Computed values

1. CoLi2F4 (C2/m): r²SCAN+U ρ_calc 3.37 g/cm3, decomposition energy (negative if stable) 33 meV per atom
2. Al3Ge (P6_3/mmc): r2SCAN meta-GGA ρ_calc 3.86 g/cm3, decomposition energy (negative if stable) 168 meV per atom, cohesive energy 3.50 eV per atom, DOS(EF) 0.39 per eV per atom
3. cubic perovskite SrNbO3 (Pm-3m): GGA-PBE ρ_calc 5.66 g/cm3, decomposition energy (negative if stable) 10 meV per atom, cohesive energy 6.42 eV per atom, DOS(EF) 0.25 per eV per atom
4. Pt3SrSb (I4mm): r2SCAN meta-GGA ρ_calc 12.49 g/cm3, DOS(EF) 0.626 per eV per atom
5. SCl4 (sulfur(IV) chloride) (Cmmm): r²SCAN+rVV10 ρ_calc 2.55 g/cm3, decomposition energy (negative if stable) 221 meV per atom, cohesive energy 1.79 eV per atom
6. BaLa2ZnO5 (I4/mcm): r2SCAN meta-GGA ρ_calc 6.74 g/cm3, decomposition energy (negative if stable) -18 meV per atom, cohesive energy 5.91 eV per atom
7. NiCs2H6 (Fm-3m): r²SCAN+rVV10 ρ_calc 3.36 g/cm3, decomposition energy (negative if stable) -77 meV per atom, cohesive energy 2.55 eV per atom
8. CsBrCl4 (P-1): r2SCAN meta-GGA ρ_calc 2.95 g/cm3, decomposition energy (negative if stable) 7 meV per atom, cohesive energy 2.08 eV per atom
9. antiperovskite La3InO (Pm-3m): r2SCAN meta-GGA ρ_calc 6.91 g/cm3, decomposition energy (negative if stable) -64 meV per atom, cohesive energy 5.00 eV per atom, DOS(EF) 0.53 per eV per atom
10. ordered LiMgGa2.5Al0.5 (P4/mmm): GGA-PBEsol ρ_calc 4.31 g/cm3, DOS(EF) 0.32 per eV per atom
11. LaLiTe2 (P2_1/c): r²SCAN+rVV10 ρ_calc 5.57 g/cm3, decomposition energy (negative if stable) 24 meV per atom, cohesive energy 4.31 eV per atom
12. Tl2SnO2 (R-3m): rev-vdW-DF2 ρ_calc 8.99 g/cm3, DOS(EF) 0.13 per eV per atom
13. cubic BaSnO3 (Pm-3m): r²SCAN+rVV10 ρ_calc 7.23 g/cm3, decomposition energy (negative if stable) -41 meV per atom, cohesive energy 5.41 eV per atom; vs lab value: density = 7.24 g/cm³
14. BiCaO2Br (P2_1/m): r²SCAN+rVV10 ρ_calc 5.80 g/cm3, cohesive energy 4.55 eV per atom
15. RhB (P63/mmc): r2SCAN meta-GGA ρ_calc 9.35 g/cm3, decomposition energy (negative if stable) -64 meV per atom, cohesive energy 6.25 eV per atom, DOS(EF) 0.13 per eV per atom
16. tetradymite-type Sb2Te2S (R-3m): r2SCAN meta-GGA ρ_calc 5.65 g/cm3, decomposition energy (negative if stable) 4 meV per atom, cohesive energy 2.70 eV per atom